Calculated properties

Task: estimate the DFT (PBEsol) result for ordered Rb$_{0.5}$K$_{0.5}$GaH (Cm, No. 8).
Answer: KGaH–RbGaH mixing energy (R$\bar{3}$m endmembers as reference) 2.095 meV/atom